formula & symmetry & method & ΔHf [eV per atom] \\
\hline
Ga2Ca6O & Fm-3m & r²SCAN & -0.90 \\